Within transition-state theory on rev-vdW-DF2//r2SCAN+rVV10, the reaction O-Hf(C5H5)(NMe2)2* + iPrOH → O-Hf(C5H5)(NMe2)(OiPr)* + HNMe2 (co-reactant's ligand exchange; following O-H* + HfCp(NMe2)3 → O-Hf(C5H5)(NMe2)2* + HNMe2; the grafted Hf is bonded to one O of the surface) on α-cristobalite SiO2(101) with 4.9 single silanols per nm² (1.63 nm² cell) (remark: r2SCAN+rVV10 missed its lab check on barriers; a higher saddle may lie on the way; a lower path may exist) is found to have a log10 of the rate constant of crossing the barrier in s⁻¹ (from the adsorbed state, 100 °C) of 1.7, a log10 of the rate constant of crossing the barrier in s⁻¹ (from the adsorbed state, 200 °C) of 4.1, a log10 of the rate constant of crossing the barrier in s⁻¹ (from the adsorbed state, 300 °C) of 5.6 and a log10 of the rate constant of crossing the barrier in s⁻¹ (from the adsorbed state, 400 °C) of 6.7.
An In atom (bonded to 5 O; to 6 O without the defect; 2.59 Å from the defect) at an O vacancy (charge +2; the missing O was bonded to 1 In, 2 Ga and 1 Zn; nearest metals Zn at 2.3 Å, In at 2.6 Å, Ga at 2.8 Å, Ga at 2.9 Å and Ga at 3.1 Å) in amorphous multicomponent oxide with In, Ga and Zn cations in a mole ratio of 1:3:6 was studied in HSE06 on r2SCAN geometries (remark: such values missed their lab check, which had only other elements; a learned potential made the glass), where its quadrupole coupling C_Q of ¹¹⁵In equals 386 MHz.